DFT results

crystal & case & theory & remark & electron affinity [eV] \\
\hline
Zr$_{3}$SeS$_{5}$ & free-standing 2D crystal & PBEsol & - & 5.31 \\
BiSb$_{3}$Se$_{3}$Te$_{3}$ & free-standing 2D crystal & rSCAN & - & 4.68 \\
ZrS$_{2}$ & free-standing 2D crystal, uniaxial strain of +1.5% parallel to the shortest primitive vector, no Poisson relaxation & HSE06 & - & 5.07 \\
InGaSe$_{3}$ & free-standing 2D crystal, uniaxial strain of +2% in the sheet plane, transverse to the shortest primitive vector, no Poisson relaxation & PBE & doubtful & 5.88 \\
ZrSeTe & free-standing 2D crystal & r2SCAN+SOC & doubtful & 5.19 \\
ZrPtSe2Te2 & sheet, +3% biaxial strain in its plane & revTPSS & doubtful & 4.57 \\
BiSbSe$_{3}$ & free-standing 2D crystal & PBE & doubtful & 5.03 \\
InTe & free-standing 2D crystal, lattice parameters set to InSe values & LDA & - & 3.85 \\